Crystal	Space group	Functional	Result
Y2AgTe	Cmcm	r2SCAN+rVV10	4d-projected electron count per Y site in the occupied bands 2.1; normalized first moment of the occupied Y 4d projected density of states about E_F -2.29 eV; 4d-projected electron count per Ag site in the occupied bands 9.7; normalized first moment of the occupied Ag 4d projected density of states about E_F -5.21 eV; 5s-projected electron count per Te site in the occupied bands 1.6; normalized first moment of the occupied Te 5s projected density of states about E_F -12.47 eV
Sc2MgPd4Al	P4/mmm	DFT (r2SCAN)	compression modulus 125 GPa
W3Rh5	Cmmm	DFT (r2SCAN)	free-carrier plasma energy without interband screening 4.64 eV; lowest principal unscreened plasma frequency 4.41 eV; lowest bulk plasmon energy 10.05 eV; plasmonic figure of merit −ε′/ε″ at 633 nm 0.14; solar absorptivity of the opaque material 32 %; VLT (10 nm film) 10 %
Mo9Se11	P63/m	DFT (r2SCAN)	elastic constant C11 41.5 GPa; elastic constant C12 23.1 GPa; elastic constant C13 30.2 GPa; elastic constant C33 118 GPa; elastic constant C44 21.9 GPa